First-principles data

tetragonal CdN₂Zr (I4₁/amd), +1.5% uniaxial strain along [001], other dimensions held by HSE06 → theoretical direct gap E_g,dir 2.559 eV, E_strain 1.493 meV/atom, σ (uniaxial, tension positive) 2.720 GPa
orthorhombic B₂GaIn₄P₇ (Imm2), on the lattice of In4GaB2As7 by r²SCAN+rVV10 → theoretical direct gap E_g,dir 0.559 eV